First-principles data

r2SCAN-D4//ωB97X-D3(BJ) run on gaseous CHClBrI, name: bromochloroiodomethane (remark: this method's mean absolute error is over its lab check's limit) finished: vertical ionization energy = 9.40 eV
PBE0-D3(BJ)//ωB97X-D3(BJ) run on gaseous CF4, name: carbon tetrafluoride finished: vertical ionization energy = 15.52 eV
CCSD(T)//ωB97X-D3(BJ) run on gaseous RhO2, name: rhodium dioxide (remark: not checked against measurements) finished: vertical ionization energy = 10.26 eV, adiabatic ionization energy = 10.26 eV, vertical electron affinity = 2.54 eV, adiabatic electron affinity = 2.70 eV
r2SCAN-D4//ωB97X-D3(BJ) run on gaseous SeO2Cl2, name: dichlorodioxoselenium (remark: not checked against measurements) finished: vertical ionization energy = 11.60 eV, adiabatic ionization energy = 11.29 eV, vertical electron affinity = 2.06 eV, anion vertical detachment energy = 4.65 eV
r2SCAN-D4//ωB97X-D3(BJ) run on gaseous Fe(NO)2, name: dinitrosyliron (remark: not checked against measurements; not a one-electron transition, so may not be a spectrum's first strong band) finished: vertical ionization energy = 9.19 eV
ωB97M-V//ωB97X-D3(BJ) run on gaseous RhCp(CO)(PF3), name: carbonyl(cyclopentadienyl)(trifluorophosphine)rhodium (remark: not checked against measurements) finished: vertical ionization energy = 7.78 eV, adiabatic ionization energy = 7.34 eV, adiabatic electron affinity = 0.71 eV, anion vertical detachment energy = 1.60 eV
r2SCAN-D4//ωB97X-D3(BJ) run on gaseous TaO2Br, name: bromodioxotantalum (remark: not checked against measurements) finished: vertical ionization energy = 10.35 eV, adiabatic ionization energy = 10.15 eV, vertical electron affinity = 2.64 eV, adiabatic electron affinity = 2.77 eV, anion vertical detachment energy = 3.02 eV
PBE0-D3(BJ)//ωB97X-D3(BJ) run on gaseous AlMe2(iBu), name: isobutyldimethylaluminium finished: vertical ionization energy = 8.84 eV, adiabatic ionization energy = 8.02 eV
ωB97M-V//ωB97X-D3(BJ) run on gaseous CH2FCl, name: chlorofluoromethane finished: vertical ionization energy = 11.71 eV, adiabatic ionization energy = 11.49 eV
r2SCAN-D4//ωB97X-D3(BJ) run on gaseous CoF4, name: cobalt tetrafluoride (remark: not checked against measurements) finished: vertical ionization energy = 14.12 eV, vertical electron affinity = 4.16 eV, adiabatic electron affinity = 4.62 eV, anion vertical detachment energy = 4.93 eV
B2GP-PLYP-D3(BJ)//ωB97X-D3(BJ) run on gaseous InClI, name: chloroiodoindium (remark: not checked against measurements) finished: vertical ionization energy = 8.51 eV, adiabatic ionization energy = 7.70 eV, adiabatic electron affinity = 3.30 eV
B2GP-PLYP-D3(BJ)//ωB97X-D3(BJ) run on gaseous NHF2, name: difluoroamine finished: vertical ionization energy = 12.28 eV
r2SCAN-D4//ωB97X-D3(BJ) run on gaseous SiEtF2, name: ethyldifluorosilicon (remark: not checked against measurements) finished: vertical ionization energy = 8.70 eV, adiabatic ionization energy = 7.61 eV, vertical electron affinity = 0.74 eV, anion vertical detachment energy = 1.94 eV
B2GP-PLYP-D3(BJ)//ωB97X-D3(BJ) run on gaseous GaF3(thf), name: trifluoro(tetrahydrofuran)gallium (remark: not checked against measurements) finished: vertical ionization energy = 11.84 eV, adiabatic ionization energy (the cation is in loosely held pieces) = 10.49 eV, adiabatic electron affinity (the anion is in loosely held pieces) = 0.69 eV, anion vertical detachment energy (the anion is in loosely held pieces) = 3.60 eV
B2GP-PLYP-D3(BJ)//ωB97X-D3(BJ) run on gaseous ZnMe2(PH3), name: dimethyl(phosphine)zinc (remark: not checked against measurements) finished: vertical ionization energy = 8.91 eV, adiabatic ionization energy = 7.90 eV
ωB97M-V//ωB97X-D3(BJ) run on gaseous AlMe2(SiCl3), name: dimethyl(trichlorosilyl)aluminium (remark: not checked against measurements) finished: vertical ionization energy = 9.46 eV, adiabatic ionization energy (the cation is rearranged) = 8.34 eV, vertical electron affinity = 0.36 eV, adiabatic electron affinity = 1.02 eV, anion vertical detachment energy = 1.83 eV
PBE0-D3(BJ)//ωB97X-D3(BJ) run on gaseous BCl2(OiPr), name: dichloro(isopropoxy)borane (remark: not checked against measurements) finished: vertical ionization energy = 10.73 eV, adiabatic ionization energy = 10.21 eV
B2GP-PLYP-D3(BJ)//ωB97X-D3(BJ) run on gaseous mmp, name: 1-methoxy-2-methyl-2-propoxyl radical (remark: not checked against measurements) finished: vertical ionization energy = 9.31 eV, adiabatic ionization energy (the cation is rearranged) = 5.41 eV, vertical electron affinity = 1.81 eV, anion vertical detachment energy = 2.15 eV
ωB97M-V//ωB97X-D3(BJ) run on gaseous InCl2(dmp), name: dichloro(3-dimethylaminopropyl)indium (remark: not checked against measurements) finished: vertical ionization energy = 9.35 eV, adiabatic ionization energy = 8.38 eV, adiabatic electron affinity = 0.66 eV, anion vertical detachment energy = 2.29 eV
ωB97M-V//ωB97X-D3(BJ) run on gaseous NbF4(NHMe), name: tetrafluoro(methylamido)niobium (remark: not checked against measurements) finished: vertical ionization energy = 10.38 eV, vertical electron affinity = 1.05 eV, adiabatic electron affinity = 1.68 eV, anion vertical detachment energy = 2.22 eV
B2GP-PLYP-D3(BJ)//ωB97X-D3(BJ) run on gaseous SnMeCl3, name: trichloro(methyl)tin (remark: not checked against measurements) finished: vertical ionization energy = 11.16 eV, adiabatic ionization energy = 10.44 eV, vertical electron affinity = 0.39 eV, adiabatic electron affinity = 1.75 eV, anion vertical detachment energy = 3.14 eV
PBE0-D3(BJ)//ωB97X-D3(BJ) run on gaseous TaCl2Br3, name: tribromodichlorotantalum (remark: not checked against measurements) finished: vertical ionization energy = 10.00 eV, adiabatic ionization energy (the cation is rearranged) = 9.28 eV, vertical electron affinity = 2.42 eV, adiabatic electron affinity = 2.62 eV, anion vertical detachment energy = 2.83 eV
PBE0-D3(BJ)//ωB97X-D3(BJ) run on gaseous ZrCl2(NMe2), name: dichloro(dimethylamido)zirconium (remark: not checked against measurements) finished: vertical ionization energy = 6.90 eV, adiabatic ionization energy = 6.78 eV, vertical electron affinity = 0.60 eV, adiabatic electron affinity = 0.67 eV, anion vertical detachment energy = 0.71 eV
r2SCAN-D4//ωB97X-D3(BJ) run on gaseous CoClBr2, name: dibromochlorocobalt (remark: not checked against measurements) finished: vertical ionization energy = 10.34 eV, adiabatic ionization energy (the cation is rearranged) = 10.52 eV, adiabatic electron affinity = 3.74 eV
CCSD(T)//ωB97X-D3(BJ) run on gaseous SbH2(NEtMe), name: (ethylmethylamido)dihydridoantimony (remark: not checked against measurements) finished: vertical ionization energy = 8.21 eV
B2GP-PLYP-D3(BJ)//ωB97X-D3(BJ) run on gaseous Hf(iPr)Cl3, name: trichloro(isopropyl)hafnium (remark: not checked against measurements) finished: vertical ionization energy = 9.35 eV, adiabatic ionization energy = 8.55 eV, vertical electron affinity = 0.05 eV, adiabatic electron affinity = 0.68 eV, anion vertical detachment energy = 1.72 eV
ωB97M-V//ωB97X-D3(BJ) run on gaseous SnHBr, name: bromohydridotin (remark: not checked against measurements) finished: vertical ionization energy = 9.15 eV, adiabatic ionization energy = 8.93 eV, vertical electron affinity = 1.32 eV, adiabatic electron affinity = 1.48 eV, anion vertical detachment energy = 1.56 eV
ωB97M-V//ωB97X-D3(BJ) run on gaseous PO(OMe), name: methoxooxophosphorus (remark: not checked against measurements) finished: vertical ionization energy = 10.82 eV, adiabatic ionization energy = 10.52 eV, adiabatic electron affinity = 0.20 eV, anion vertical detachment energy = 0.65 eV
B2GP-PLYP-D3(BJ)//ωB97X-D3(BJ) run on gaseous Fe(CO)(NO), name: carbonyl(nitrosyl)iron (remark: not checked against measurements; an electronic state is unsure) finished: vertical ionization energy = 7.47 eV
ωB97M-V//ωB97X-D3(BJ) run on gaseous Ni(CO)3(py), name: tricarbonyl(pyridine)nickel (remark: not checked against measurements; the double hybrid and the other functionals disagree) finished: vertical ionization energy = 7.05 eV, adiabatic ionization energy = 6.41 eV
r2SCAN-D4//ωB97X-D3(BJ) run on gaseous InMe, name: methylindium (remark: not checked against measurements) finished: vertical ionization energy = 7.43 eV, adiabatic ionization energy = 7.26 eV
ωB97M-V//ωB97X-D3(BJ) run on gaseous HfF4, name: hafnium tetrafluoride (remark: not checked against measurements; unsure, as CCSD(T) disagrees) finished: vertical ionization energy = 15.04 eV